Calculated properties

Crystal	Case	Theory	Remark	Result
a-InGaZnO$_{4}$ cooled at a rate of 3 × 10¹² K/s	O atom (neighbours Ga at 1.80 Å (which has 4 O), Zn at 1.92 Å (4 O), In at 2.09 Å (6 O)), defect-free, melt-quenched sample 2, broadened by 1 eV, energy scale aligned to the experimental peak of ZnO	r2SCAN with half a core hole	not checked against measurements; a learned potential made the glass	peak cross-section of the O K-edge absorption (1st of 3 peaks) 0.89 Mb; peak cross-section of the O K-edge absorption (2nd of 3 peaks) 1.10 Mb; peak cross-section of the O K-edge absorption (3rd of 3 peaks) 0.53 Mb
the aqueous cleavage of the Si-Si bond of Si(SiH3)(OH)F-SiH3 (a cluster model of silicon) by OH⁻	3 further explicit waters, etchant at 1 mol/L, associative path	DLPNO-CCSD(T)/CBS//B3LYP-D4 plus ωB97M-V/SMD solvation	this method missed its lab check	Gibbs energy of the reactant complex relative to the separated reactants (25 °C) -28.2 kJ/mol; Gibbs energy of the first transition state relative to the separated reactants (Si-O forms and 2 H transfers, 25 °C) 24.7 kJ/mol; Gibbs energy of the first intermediate relative to the separated reactants (adduct, 25 °C) -21.5 kJ/mol; Gibbs energy of the second transition state relative to the separated reactants (Si-Si breaks, 25 °C) -3.3 kJ/mol; Gibbs energy of the second intermediate relative to the separated reactants (with the bond broken and a new group on the center, 25 °C) -21.4 kJ/mol; Gibbs energy of the third transition state relative to the separated reactants (H transfer, 25 °C) -20.4 kJ/mol